Simulation summary

fluorinated (110) surface of rutile SnO<sub>2</sub> with 4.7 terminal and 4.7 bridging F atoms per nm², surface Sn atom (bonded to 5 O, and to O of the adsorbate; 1.9 Å below the adsorbate-free surface's top heavy atom) beside reacted MoO2Cl2 (turned into Cl2FMoO2 (with F from the slab, on F and Sn)), adsorbed at a surface density of 0.78 × 10¹⁴ per cm²; PBEsol ΔSCF on r²SCAN+rVV10 geometries (remark: its lab check passed, but had no case like this; other products may be lower); E<sub>B</sub>(Sn 3d5/2) − E<sub>B</sub>(substrate Sn 3d5/2): -0.16 eV